Computed values

Ga4NiCo2Ir (R-3m, #166) by r2SCAN => elastic constant C13 117.0 GPa, elastic constant C33 322.8 GPa, elastic constant C44 68.54 GPa, largest spin moment on one atom 1.099 μB, Poisson's ratio (Hill average) 0.314, longitudinal speed of sound in a polycrystal 5.155 km/s
InScN2 (P-3m1), on the lattice of GaScN2 by rev-vdW-DF2 => elastic constant C13 164.7 GPa, elastic constant C33 505.6 GPa, elastic constant C44 108.3 GPa, Poisson's ratio (Hill average) 0.425
ZrPt3 (I4/mmm) by PBEsol => elastic constant C13 193.4 GPa, elastic constant C33 353.8 GPa, elastic constant C44 124.6 GPa, Poisson's ratio (Hill average) 0.311, longitudinal speed of sound in a polycrystal 4.703 km/s, transverse speed of sound in a polycrystal 2.464 km/s
Bi2Yb4O (I4/mmm, #139) by PBEsol => elastic constant C13 25.38 GPa, elastic constant C33 107.4 GPa, elastic constant C44 25.23 GPa, median energy of the optical transitions 3.099 eV, Poisson's ratio (Hill average) 0.230, longitudinal speed of sound in a polycrystal 3.092 km/s
AuAlS2 (P42/m) by PBEsol (remark: doubtful: it relaxed to a cell whose proportions differ from the given one's by over 8%) => elastic constant C13 8.66 GPa, elastic constant C33 72.94 GPa, elastic constant C44 6.30 GPa, Poisson's ratio (Hill average) 0.248, longitudinal speed of sound in a polycrystal 2.221 km/s, transverse speed of sound in a polycrystal 1.286 km/s
Pd3Al (I4/mmm) by PBEsol => elastic constant C13 176.7 GPa, elastic constant C33 224.4 GPa, elastic constant C44 89.49 GPa, Poisson's ratio (Hill average) 0.385
ZnLaSi (P-6m2, #187) by LDA => elastic constant C13 47.37 GPa, elastic constant C33 128.8 GPa, elastic constant C44 67.87 GPa, Poisson's ratio (Hill average) 0.201, longitudinal speed of sound in a polycrystal 5.329 km/s, transverse speed of sound in a polycrystal 3.260 km/s
LaSH (P-6m2) by r2SCAN => elastic constant C13 33.26 GPa, elastic constant C33 172.3 GPa, elastic constant C44 43.51 GPa, Poisson's ratio (Hill average) 0.236, longitudinal speed of sound in a polycrystal 5.453 km/s, transverse speed of sound in a polycrystal 3.206 km/s